First-principles data

1. cubic BP, hydrogen at the phosphorus position (H_P), defect charge +2, H in a relaxed off-site position, scattering by free carriers excluded: PBEsol (partly with r²SCAN force constants) + T-matrix and Boltzmann transport (remark: the same calculation in r2SCAN missed its lab check on dopants that give free carriers; from a small supercell, whose images affect the defect strongly) threshold defect concentration (lowering the lattice thermal conductivity at 300 K by 10%) 1.6e+18 cm⁻³, threshold defect concentration (lowering the lattice thermal conductivity at 300 K by 50%) 2.3e+19 cm⁻³
2. sublimation Hf2(C8H20N2Si)4(s) → Hf2(C8H20N2Si)4(g) (C8H20N2Si has SMILES CC(C)[N-][Si](C)(C)[N-]C(C)C), molecular crystal, sp. gr. P21/c, Z(primitive) = 4, assumed isotypic with the Zr analogue: rev-vdW-DF2 (remark: this method missed its lab check on differences between like compounds; this functional's sublimation energies depend on the pseudopotentials) static sublimation energy (no vibrations) 193.2 kJ/mol, sublimation enthalpy at 298 K (estimated as the static energy minus 2RT) 188.2 kJ/mol, energy to separate the crystal into unrelaxed molecules 202.4 kJ/mol, energy change of a free molecule on relaxing from its shape in the crystal -9.2 kJ/mol
3. monoclinic HfO2 [P2_1/c, No. 14], magnesium–indium defect pair (Mg_Hf–In_Hf), charge -1, atom: O with 1 O at 1.50 Å, 1 Mg at 2.06 Å and 1 Hf at 2.21 Å, 2.1 Å from the defect: PBEsol ΔSCF on r²SCAN geometries (remark: such values missed their lab check; less sure, as charge may have moved towards the hole) core-level O 1s binding-energy shift (relative to the same site in the perfect crystal) 1.77 eV, core-level O 1s binding-energy shift (relative to the mean over O's sites in the perfect crystal) 1.53 eV
4. vacuum-separated ZrO2 (100) slab containing 8 cation planes and constructed from the tetragonal structure (space group P42/nmc), planes indexed in a 3.6 Å × 3.6 Å × 5.2 Å cell, peroxide-type O adatom coverage of 3 per 37 Å² cell on each face: r²SCAN+rVV10 (remark: not checked against measurements; it may have no barrier to the lower form; only metastable) mean bond length in cation layer 7 (counted from the face with the higher vacuum level) 2.145 Å, mean bond length in cation layer 8 (counted from the face with the higher vacuum level) 2.156 Å
5. surface of amorphous InGaZnO4, initially bare, with 7.7 HF per nm² added, recoil ejection of InF from the surface, outward normal recoil direction for the entire InF unit, held by 3 In-O and 2 In-F bonds to the surface, In 1.80 Å below the uppermost atom, 1.16 nm² slab at 0 K: HSE06 on r²SCAN geometries (remark: not checked against measurements; a learned potential made the glass) frozen-atom removal energy (to take neutral InF far away with every atom frozen) 9.66 eV
6. WSSe bilayer, AbA AbA stacked, layers Se-W-S (lower) and S-W-Se (upper) counted from the bottom, P = 2 GPa along the layer normal, ABC notation starting at the bottom, uppercase for anion sites: DFT-LDA (remark: not checked against measurements) energy (enthalpy) relative to AbA BcB stacking 147.28 meV per unit cell, interlayer spacing between the facing atomic planes 3.377 Å
7. Si(001)-(2×1) surface terminated with hydrogen except at the reaction site, band of the bend of SiH bonded to three Si (2 modes per cell) beside the reacting site before the step H2O(g) → OH* + H* (at the two atoms of one dimer (bare Si and bare Ge)), 2.4 nm² surface cell: rev-vdW-DF2 (remark: not checked against measurements) infrared intensity (per cell, field normal to the surface) 0.2 km/mol
8. amorphous In-Ga-Zn-O (In:Ga:Zn = 3:1:1), O atom (bonded to 4 In; 2.84 Å from the defect) at interstitial H (charge -1; as H on metal; nearest metals In at 1.8 Å, In at 2.2 Å, In at 2.8 Å, Ga at 3.6 Å and In at 3.6 Å): LAK on r²SCAN geometries (remark: such values missed their lab check; a learned potential made the glass; the structure isn't a minimum in HSE06; usually not the lowest form at this charge; includes a lasting rearrangement of the glass) quadrupole coupling C_Q of ¹⁷O 1.74 MHz
9. gallium zinc oxide (amorphous, 1 Ga per 5 Zn), O atom (bonded to 4 Zn at 1.96 to 2.06 Å) (the lower in coupling of 2 such), sample 5, generated by quenching, no defect introduced: LAK on r²SCAN geometries (remark: such values missed their lab check; a learned potential made the glass) quadrupole coupling C_Q of ¹⁷O 1.98 MHz
10. bare TiN(100), surface Ti atom (bonded to H and 5 N, and to B of the adsorbate; 0.1 Å below the adsorbate-free surface's top heavy atom; one of 2 alike) beside intact adsorbed BH3, coverage 0.86 per nm²: RPBE ΔSCF on r²SCAN+rVV10 geometries (remark: its lab check passed, but had no case like this) core-level Ti 2p3/2 binding-energy shift (relative to the substrate's own line) 0.07 eV
11. breaking of the zinc–oxygen bond by aqueous HF2⁻ in the Zn(OH)(H2O)2–OGa(OH)2(H2O) cluster model of indium, gallium, zinc or tin oxide (for example IGZO or ITO), 3 additional explicit water molecules, 1 M etchant, pathway in which the metal first binds the incoming group: LC-ωPBE-D3(BJ)/SMD//B3LYP-D4 (remark: this method missed its lab check; in ωB97M-V/SMD it lies below a neighboring minimum, so is no barrier from that side; includes the metal's uptake of water; the metal may hold too few waters; forms with a further bridge, which can be much lower, were left out) Gibbs energy of the third transition state relative to the separated reactants (Zn-O breaks, 25 °C) 2.2 kJ/mol
12. clean p(2×2)-reconstructed Ge(100) surface with asymmetric (buckled) dimers after uptake of 3.1 I atoms/nm², removal of one surface atom as GeI2(g), 1.28 nm² supercell: r²SCAN+rVV10 (remark: not checked against measurements; an upper bound) removal energy (at the easiest site found, with any ligands taken from the surface) 3.92 eV
13. α-Al2O3 [R-3c, No. 167], calcium–carbon defect pair (Ca_Al–C_Al), charge -3, spin 1/2, about C1 symmetry, nucleus: C with 2 O at 1.41 to 1.46 Å, 1 Al at 2.04 Å and 1 Ca at 2.75 Å, part of the defect and with the most spin: HSE06 hybrid DFT isotropic ¹³C hyperfine coupling a 311 MHz, axial ¹³C hyperfine coupling b (A∥ = a + 2b) 84.0 MHz, net spin on the atom (in its Voronoi cell) 0.737 electrons, net s spin on the atom (in its PAW sphere) 0.055 electrons, net p spin on the atom (in its PAW sphere) 0.426 electrons
14. Co(CH2CHCH2)(CO)3* → Co(CH2CHCH)(CO)3* + H* over Si-terminated CoSi2(111) in the presence of 2.7 N(CH3)2 per nm², supercell area of 1.49 nm²: harmonic transition-state theory on RPBE//rev-vdW-DF2 (remark: any barrier to entering the layer is left out; may be too fast, as any rise to the separated fragments isn't counted) log10 of the reaction probability per collision from the gas (300 °C, if the layer doesn't block it) -18.9
15. AlCl3 + PH3 → Al(PH2)Cl2 + HCl (gas-phase protonolysis): r²SCAN-D4//ωB97X-D3(BJ) (remark: the same calculation in ωB97M-V missed its lab check on activation energies; the saddle lies below the separated products) activation enthalpy at 298 K (from separated reactants, singlet path) 70.3 kJ/mol
16. gallium zinc oxide (amorphous, 1 Ga per 2 Zn), O atom (bonded to 1 Ga and 2 Zn; to 1 Ga and 3 Zn without the defect; 3.22 Å from the defect) at an O vacancy holding two H (charge +2; as one H on metal and a hydroxyl; the missing O was bonded to 4 Zn; nearest metals Zn at 1.8 Å, Zn at 1.9 Å, Zn at 2.1 Å, Zn at 2.4 Å and Zn at 3.4 Å): r2SCAN meta-GGA (remark: such values missed their lab check; a learned potential made the glass) quadrupole coupling C_Q of ¹⁷O 4.67 MHz, field-gradient asymmetry η 0.31
17. HCHO(ads) → HCO(ads) + H(ads) on Ru(0001) with 1.3 nm⁻² of preadsorbed 2,3-dimethylbutadiene, 1.59 nm² cell, dmbd: 2,3-dimethylbutadiene: r²SCAN+rVV10//rev-vdW-DF2 (remark: the same calculation in rev-vdW-DF2 missed its lab check on clean surfaces' barriers) activation barrier from the adsorbed reactant 0.14 eV
18. SiHI2* dissociation to SiHI* and I* on C54-phase TiSi2(131) with mixed Si/Ti termination (indexed with a < b < c): optB88-vdW//rev-vdW-DF2 (remark: the same calculation in rev-vdW-DF2 missed its lab check) activation barrier from the adsorbed reactant 0.03 eV
19. bare β-Ga2O3(010), ordered monolayer of the thiol C12H26S (R-SH → RS* + H*, R = dodecyl, H* on a surface anion), packing density 4.37 molecules/nm², 3 per supercell: r²SCAN+rVV10 on rev-vdW-DF2 geometries (remark: not checked against measurements; the uncoated surface has a lower, rebuilt form; includes a rearrangement of the surface) reaction energy per molecule (from the uncoated surface and the gas, negative if favourable) -3.11 eV
20. magnesium and molybdenum co-doped zinc blende GaN, 6.25 at.% Mg and 2.08 at.% Mo on the cation sublattice, σ = 0, single SQS configuration, Ga44Mg3MoN48: r²SCAN+rVV10 (remark: not checked against measurements) lattice constant a 4.508 Å
21. (001)-oriented polar orthorhombic Hf0.5Zr0.5O2 (space group Pca2_1) between short-circuited (110)-oriented molybdenum electrodes, 8 cation planes thick, ordered alloy, bcc Mo strained to fit the film, abrupt single-domain model, polarization counted from cubic fluorite, with Ru in place of the metal of the electrode's first plane at its top interface, polarized away from the top interface, at the interface that the polarization points away from: r²SCAN+rVV10 (remark: not checked against measurements) areal density of contacts from the film's O to the electrode's Ru 13.9 per nm², shortest length of contacts from the film's O to the electrode's Ru 1.97 Å, mean length of contacts from the film's O to the electrode's Ru 2.09 Å, areal density of contacts from the film's Zr to the electrode's Ru 10.1 per nm², shortest length of contacts from the film's Zr to the electrode's Ru 2.88 Å, mean length of contacts from the film's Zr to the electrode's Ru 3.26 Å
22. OSG (SiCOH) with a Si-CH2-Si to Si-O-Si ratio of 1:3 (Si32C16O48H32 cell), reaction Si-C + HBr → Si-Br + H-C of one molecule with one Si-C bond, mean of representative bonds, n = 3: r²SCAN+rVV10 (remark: this method missed its lab check on reaction energies; the glass is a bond-switching model) reaction energy (from the free gas and the empty glass, negative if favourable) 0.27 eV
23. the reaction Cu(Me-amd)* → Cu(CH3NC(CH3)NCH2)* + H* on Al-terminated θ-CuAl2(001) precovered with 21.9 Cu per nm², 1.46 nm² cell, Me-amd: N,N'-dimethylacetamidinate: rev-vdW-DF2 (remark: the layer has a lower arrangement that the search missed; the surface itself rearranges; counts from the reactant's rearranged layer; the top may be too high, as its layer is in a higher form than the reactant's; the layer is metastable) C-H distance in the transition state (breaking bond) 1.81 Å, magnitude of the transition state's imaginary frequency (rigid slab) 542 cm-1, net Bader charge on the adsorbate in the transition state -0.65 e, zero-point correction to the forward barrier -0.17 eV
24. Ta [Im-3m, No. 229], P at a vacancy trap site: r2SCAN meta-GGA (remark: not checked against measurements) log10 of the vacancies per host atom needed to trap half of the P (100 °C) -52.1, log10 of the vacancies per host atom needed to trap half of the P (400 °C) -29.3, log10 of the vacancies per host atom needed to trap half of the P (800 °C) -18.7
25. C adatom on the Al-terminated Al3Ta(110) surface, 1.4 C/nm², most stable site: rev-vdW-DF2 largest displacement of a host atom 0.23 Å, strain energy of the host lattice 0.39 eV
26. the gas-phase ligand exchange SiHCl3 + SiF4 → SiHCl2F + SiClF3: PW6B95-D3(BJ)//ωB97X-D3(BJ) (remark: not checked against measurements) activation enthalpy at 298 K (from separated reactants, singlet path) 153.2 kJ/mol
27. NbAs [I41md], free-standing 0.69 nm thick (100) film, 4 atomic layers, with 2.4 Cl atoms/nm² adsorbed in an ordered layer on the top face, 300 K, current along [010]: RPBE on rescaled r²SCAN geometries (remark: not checked against measurements; a slightly lower magnetic state may exist) ballistic conductance per width (Fermi level shifted by -0.2 eV) 3.17 G₀/nm, ballistic conductance per width (Fermi level shifted by -0.1 eV) 2.82 G₀/nm, ballistic conductance per width (Fermi level shifted by +0.1 eV) 3.40 G₀/nm, ballistic conductance per width (Fermi level shifted by +0.2 eV) 2.76 G₀/nm
28. amorphous In-Ga-Zn oxide (In:Ga:Zn = 1:3:6), O atom (bonded to 1 In, 1 Ga and 2 Zn; to 1 Ga and 2 Zn without the defect; 3.29 Å from the defect) at interstitial H (charge +1; as a hydroxyl; nearest metals Ga at 2.2 Å, Zn at 2.3 Å, Zn at 2.3 Å, Zn at 2.7 Å and Zn at 2.8 Å): r2SCAN meta-GGA (remark: not checked against measurements; a learned potential made the glass; includes a lasting rearrangement of the glass; without the cell's charged background, about 0.2 eV higher per unit of positive charge; with the core hole its sign may differ) initial-state O 1s binding-energy shift (relative to its element's mean in the defect-free film) 0.43 eV, initial-state O 1s binding-energy shift (relative to the same atom without the defect) 0.78 eV
29. indium gallium oxide (amorphous, 1 In per 5 Ga), Ga atom (bonded to 6 O at 1.95 to 2.15 Å), sample 8, generated by quenching, no defect introduced: LAK on r²SCAN geometries (remark: such values missed their lab check; a learned potential made the glass) quadrupole coupling C_Q of ⁷¹Ga -7.6 MHz
30. amorphous In-Ga-Zn-O (In:Ga:Zn = 1:4:1), In atom (with a share of the trapped electrons; neighbours O at 2.05, 2.14, 2.34 and 2.41 Å; nearest metal Ga at 2.78 Å; 1.84 Å from the defect) at an O vacancy (charge 0; the missing O was bonded to 3 In and 1 Ga; nearest metals Ga at 1.6 Å, In at 1.8 Å, In at 2.6 Å, In at 2.7 Å and Ga at 3.2 Å): r2SCAN meta-GGA (remark: not checked against measurements; a learned potential made the glass; with the core hole its sign may differ) initial-state In 1s binding-energy shift (relative to its element's mean in the defect-free film) 0.59 eV, initial-state In 1s binding-energy shift (relative to the same atom without the defect) 0.17 eV
31. GaAs, silver at the gallium position (Ag_Ga), most stable geometry for each charge state: r2SCAN meta-GGA lowest principal value of the elastic dipole (positive if it expands the crystal) (charge 0) 0.8 eV, middle principal value of the elastic dipole (positive if it expands the crystal) (charge 0) 0.8 eV, highest principal value of the elastic dipole (positive if it expands the crystal) (charge 0) 5.4 eV
32. amorphous In-Ga-Zn-O (In:Ga:Zn = 2:1:3), In atom (bonded to 6 O; 3.74 Å from the defect) at interstitial H (charge -1; as a hydroxyl; nearest metals Ga at 2.3 Å, In at 2.7 Å, Zn at 2.7 Å, In at 2.9 Å and In at 3.0 Å): r2SCAN meta-GGA (remark: such values missed their lab check, which had only other elements; a learned potential made the glass; the structure isn't a minimum in HSE06; it may ionize in a larger cell; metals trap two of the electrons, and in HSE06 such forms are almost never as stable as charge +1) quadrupole coupling C_Q of ¹¹⁵In 213 MHz, field-gradient asymmetry η 0.68